O2 on O(3/4 ML)/Os(1 ML)/Rh(111)
functional: r²SCAN (VASP)
O2 dissociation barrier: 0.59 eV
O2 dissociative adsorption energy: -2.73 eV
work function before O2 arrives: 5.98 eV

S_Si in the film at the a-Ti0.50Si0.50/Si interface (wide sample 8, site 2, coordination: 5 Ti, 1 Si)
functional: r²SCAN
volume added by the dopant: 2.03 Å³
energy left once the dopant is taken out: 0.00060 eV
volume change left once the dopant is taken out, in size: 0.051 Å³

Ga for Si in the film (site 13, with 6 Ti and 1 Si as neighbours) at a contact of amorphous Ti0.50Si0.50 on Si, sample 8
functional: r²SCAN
volume added by the dopant: 2.51 Å³
energy left once the dopant is taken out: 0.0019 eV
volume change left once the dopant is taken out, in size: 0.024 Å³

a Σ5(310) grain boundary in W with B in hole 1
functional: LDA (CP2K, unrelaxed, minimal basis)
specific resistance: 0.7068 fΩ m²

Sb-on-Si defect in atomic layer 4 (site 6, next to 4 Si atoms) of the Si/amorphous Ti0.50Si0.50 junction, wide sample 6
functional: r²SCAN (VASP, relaxed)
segregation energy from the bulk: -0.464 eV
shift of the electron barrier: -0.392 eV
volume added by the dopant: 6.72 Å³

oxygen on W(110), after 1000 L of O2 at 350 K
functional: PET-MAD (a learned potential)
adsorption energy of the last O atoms: -4.42 eV
mean O adsorption energy: -4.78 eV

O2 on 3/4 ML O/Ir(111) under -1.8% lattice strain
functional: BEEF-vdW (VASP)
O2 dissociation barrier: 1.3 eV
O2 dissociative adsorption energy: 0.569 eV
work function before O2 arrives: 6.75 eV

oxidative addition of the H3Si–F bond to SnHF
functional: CCSD(T) (PySCF, jul-cc-pV(D+d)Z)
binding energy of the complex: 39.68 kJ/mol
insertion barrier: 95.81 kJ/mol
reaction energy: 6.12 kJ/mol

adsorbed oxygen on a single-layer Ti skin on Hf(0001) (slab strained by +1.5%)
functional: PET-MAD (a learned potential)
O adsorption energy at 1/4 ML: -7.44 eV
O adsorption energy from 1/4 to 1/2 ML: -7.21 eV
O adsorption energy from 1/2 to 1 ML: -6.30 eV
upright O vibration at 1/4 ML: 466 cm⁻¹

a (10-13) grain boundary in Ru with C in hole 1 and O in hole 3
functional: PET-MAD (a learned potential)
segregation energy per defect: -0.73 eV
boundary energy: -0.426 J/m²
excess volume: 0.578 Å

Al in a void on the film side of the a-Ti0.50Ge0.50/Ge interface (sample 1, site 1, coordinated by 3 Ti and 5 Ge)
functional: PET-MAD (a learned potential, unrelaxed)
segregation energy from the bulk: 0.0287 eV

Si diffusion hop via O-Hf-O, with Hf on the Si⁴⁺ site, in SiO2/Si(001) interface model A (around site 18, ∠Si-O-Si = 144° and 154°)
functional: PET-MAD (a learned potential)
formation energy relative to the atom in crystalline Si: 3.24 eV
energy change in the hop: -0.508 eV

N hopping along O-Si⁴⁺-O in amorphous SiO2, model A (around 59: Si-O-Si 133° and 174°) at +4.5% strain
functional: PET-MAD (a learned potential)
formation energy relative to the atom in crystalline Si: 3.36 eV
energy change in the hop: 0.918 eV

Li migration path Si(0)-Si(+2)-O at the SiO2-on-Si(001) interface (model A, entry 10, Si-Si spacing 2.37 Å, Si-O-Si angle 138 deg)
functional: PET-MAD (a learned potential)
energy change in the hop: -1.02 eV
migration barrier: 0.261 eV

S for Ge in plane 1 (site 3, with 3 Ti, 2 Ge and 1 Si as neighbours) at a contact of amorphous Ti0.50(Si,Ge)0.50 on Si0.5Ge0.5, sample 2
functional: r²SCAN
volume added by the dopant: 4.48 Å³
energy left once the dopant is taken out: 0.0024 eV
volume change left once the dopant is taken out, in size: 0.78 Å³

(11-23) boundary between ruthenium grains with interstitial sulfur impurities in cavities 2 and 3
functional: PET-MAD (a learned potential, grain ang: 18, relaxed ang: 13)
segregation energy per defect: -1.68 eV
boundary energy: -0.346 J/m²
excess volume: 1.03 Å